DFT results

Within r²SCAN+U, NaTiCl5 in #1 is found to have a net magnetic moment of 0.00 μB/atom.
Within HSE06, Tl2TeCl6 in #14 is found to have a computed band gap of 3.24 eV.
scheelite-type CaSeO4 was studied in r2SCAN, where its volume equals 12.4 Å³/atom.
Within r²SCAN+rVV10, beta-CeZnPO is found to have a volume of 17.8 Å³/atom.
Within r²SCAN+U, Nd2FeO5 in C2 (remark: 4f moments left out) is found to have a net magnetic moment of 0.00 μB/atom.
GdIrPt in #74 was studied in r2SCAN, where its density equals 16.38 g/cm³, its cohesive energy equals 6.57 eV/atom and its states at Fermi level equals 0.68 per eV per atom.
Within r²SCAN+rVV10, RbScInSe3 in #12 is found to have a net magnetic moment of 0.00 μB/atom.
CsAgCl2 in #127 (temperature: 300) was studied in self-consistent phonons (a learned potential corrected by r²SCAN+rVV10, on DFT's structure as the potential relaxed it when warm), where its lowest static frequency in the superlattice at 300 K by SCPH in a potential corrected to r2SCAN equals -2 cm⁻¹, its static frequency of the softest mode that doubles the cell at 300 K by SCPH in a potential corrected to r2SCAN equals -2 cm⁻¹, its static frequency of the lowest optical mode at Γ at 300 K by SCPH in a potential corrected to r2SCAN equals 37 cm⁻¹, its static frequency of the lowest optical mode at Γ, if it's polar, at 300 K by SCPH in a potential corrected to r2SCAN equals 37 cm⁻¹, its anharmonicity σ at 300 K by SCPH in a potential corrected to r2SCAN equals 0.37 and its vibrational free energy at 300 K by SCPH in a potential corrected to r2SCAN equals -72.9 meV per atom.
Within HSEsol, Sr2MgO2I2 in I4/mmm is found to have a volume of 23.3 Å³/atom.
Rh2TiAl in #139 (pair: Al Ti) was studied in PET-MAD scaled to r²SCAN, in a cluster expansion on structures that the potential relaxed and DFT didn't, where its disordering temperature by a learned potential's cluster expansion, scaled to DFT equals 3140 K, its temperature of full disorder by a learned potential's cluster expansion, scaled to DFT equals 3420 K, its share of antisites at 1000 K by a learned potential's cluster expansion, scaled to DFT equals 0.0 % and its ordering energy by a learned potential's cluster expansion, scaled to DFT equals 90 meV per atom.
RaThBr6 in #148 was studied in r²SCAN+rVV10, where its volume equals 34.0 Å³/atom.
NaAuSc2O4 in #164 was studied in r2SCAN, where its net magnetic moment equals 0.00 μB/atom.